Calculated properties

Calculations on W_i in h-BN with hybrid DFT (HSE06) yield a closest tungsten–nitrogen distance, charge state +3 of 2.23 angstrom, a closest tungsten–nitrogen distance, charge state +2 of 2.23 angstrom, a closest tungsten–nitrogen distance, charge state +1 of 2.25 angstrom and a closest tungsten–boron distance, charge state 0 of 2.28 angstrom.